Simulation summary

Compound & Space group & Theory & Orbital moments (spins along c, Mn) [μB] & Orbital moments (spins along a, Mn) [μB] \\
\hline
RbMnSb & P4/nmm & r2SCAN + spin-orbit coupling & 0.033 & 0.022 \\